DFT results

Crystal & Case & Theory & Remark & Result \\
\hline
amorphous ZrO2 on amorphous Al2O3 & Zr atom (bonded to 6 O at 2.04 to 2.16 Å; 2.4 Å from the defect's centre; 2.8 Å into the amorphous ZrO2 from the interface) at an O vacancy (charge +2; 1.9 Å into the amorphous ZrO2 from the interface) in a stack & r²SCAN ΔSCF on HSE06 geometries & atoms' shifts narrowly missed their lab check; one small model of the interface; includes a wider rearrangement of the stack; atoms move off their sites; the defect has rebonded away from its first site & core-level Zr 3d binding-energy shift (relative to the mean line inside the amorphous ZrO2 without the defect) 0.56 eV \\
baddeleyite (ZrO₂) & substitutional nitrogen on the oxygen site adjacent to substitutional strontium on the zirconium site, charge -1, on the O site with 3 Zr at 2.05 to 2.16 Å, atom: Zr with 6 O at 1.97 to 2.42 Å and 1 N at 2.13 Å, 2.1 Å from the defect & r²SCAN ΔSCF & such values missed their lab check, which had only other elements & core-level Zr 3d binding-energy shift (relative to the perfect crystal) -0.62 eV; initial-state part of the Zr 3d shift (relative to the perfect crystal) -0.58 eV; final-state (screening) part of the Zr 3d shift (relative to the perfect crystal) -0.04 eV \\